Calculated properties

formula; symmetry; case; theory; result
InGa2N3; I-4m2; -1% [001] uniaxial strain; GGA-PBEsol; lowest optical phonon at the zone centre (negative if imaginary) 122.7 cm⁻¹
Al5GaN6; P31m; -; GGA-PBEsol; "lowest optical phonon at the zone centre (negative if imaginary) 202.2 cm⁻¹; mean electronic relative permittivity 4.743; long-wavelength refractive index (mean over directions) 2.178; birefringence (extraordinary less ordinary index) 0.048"
CuCdZn2O4; Pm; -; MACE-MPA-0 (machine-learned potential); lowest optical phonon at the zone centre (negative if imaginary) 62.01 cm⁻¹
PtS2 (platinum disulphide); P-3m1; (0001) biaxial strain, ε = -0.8%; DFT-LDA; lowest optical phonon at the zone centre (negative if imaginary) 299.1 cm⁻¹